Simulation summary

sphalerite zinc telluride, substitutional As on the Zn site (As<sub>Zn</sub>)
functional: r2SCAN+rVV10 with HSE06 band edges
remark: spin-orbit coupling matters here, and is left out; a charge may not be stable
(+/0) CTL above the VBM: 1.23 eV
(+/0) CTL below the CBM: 1.09 eV
(0/-) CTL above the VBM: 1.43 eV
(0/-) CTL below the CBM: 0.89 eV
(-/3-) CTL above the VBM: 2.18 eV
(-/3-) CTL below the CBM: 0.14 eV
experiment: ZnTe (F-43m): defect level above the valence band = 79 meV (for As, acceptor)